MoF adsorbed on Mo(110) already carrying 10.7 F adatoms per square nanometre, in-plane cell area 1.12 nm² by rev-vdW-DF2 (remark: the layer rearranges into a higher form than its reference, and a lower one may exist; the layer has a lower arrangement that the search missed) → net Bader charge on the adsorbate 0.02 e, work function change on adsorption 0.61 eV, highest harmonic wavenumber of the adsorbate 627 cm-1
hexafluorobutadiene adsorbed on bare RuAl(110), adsorbed without dissociation, 1.00/nm² by r2SCAN+rVV10 (remark: at best metastable, as a reacted form is lower in r2SCAN+rVV10) → net Bader charge on the adsorbate -0.95 e, work function change on adsorption 0.64 eV
HfBr4 on a (2×1)-O overlayer at threefold hollows on W(110), θ_O = 1/2 ML, adsorbed without dissociation, 0.88/nm² by r2SCAN+rVV10 (remark: partly dissociated, with a bond stretched by over 18%) → net Bader charge on the adsorbate 0.12 e, work function change on adsorption 0.05 eV
iPrOH adsorbed on bare MgO(100), adsorbed without dissociation, 0.71/nm² by r2SCAN+rVV10 → net Bader charge on the adsorbate -0.08 e, vacuum level shift on adsorption -0.13 eV
InMe3 adsorbed on bare monoclinic HfO2(-111), adsorbed without dissociation, 0.76/nm² by r2SCAN+rVV10 → net Bader charge on the adsorbate 0.01 e, vacuum level shift on adsorption -0.12 eV
adsorbed CHCCH on Ir(111) by rev-vdW-DF2 → net Bader charge on the adsorbate -0.39 e, work function change on adsorption (one adsorbate per 1.03 nm²) -0.60 eV, highest harmonic wavenumber of the adsorbate 3059 cm-1
AlMe2(OiPr) adsorbed on hydroxylated anatase TiO2(001), with 4.7 terminal OH per nm², adsorbed without dissociation, 0.78/nm² by r2SCAN+rVV10 (remark: the real surface's reconstruction is left out) → net Bader charge on the adsorbate 0.20 e, vacuum level shift on adsorption -0.48 eV
CF3COOH adsorbed on bare Ru(0001), coverage 0.99 per nm², intact by r2SCAN+rVV10 → net Bader charge on the adsorbate -0.82 e, work function change on adsorption 0.12 eV